Simulation summary

| crystal | symmetry | case | functional | result |
|---|---|---|---|---|
| rhombohedral W4HfCN4 | R3m, rhombohedral | fixed Ti4HfCN4 cell | PBE | density of states within about 0.2 eV of the Fermi level 0.486 states/eV per atom |
| HfNi4Sn | F-43m | +2% biaxial strain in the (001) plane, other dimensions held | PBEsol | density of states within about 0.2 eV of the Fermi level 0.912 states/eV per atom; energy relative to the unstrained cell 12.52 meV/atom; mean in-plane stress, positive in tension 7.438 GPa |